r²SCAN run on TaPd₆Au intermetallic (P4/mmm, #123) finished: main component Vzz of the EFG tensor at Ta = -4.05 ×10²¹ V/m², EFG asymmetry parameter η at the Ta site = 0.00, magnitude of e²qQ/h at the Ta site = 310 MHz, highest zero-field quadrupole resonance frequency of the Ta nuclei = 66.5 MHz
r²SCAN run on scandium iridium silicide Sc₂Ir₃Si₅ (Ibam, #72) finished: main component Vzz of the EFG tensor at Sc = 2.41 ×10²¹ V/m², EFG asymmetry parameter η at the Sc site = 0.63, magnitude of e²qQ/h at the Sc site = 12.8 MHz, highest zero-field quadrupole resonance frequency of the Sc nuclei = 2.63 MHz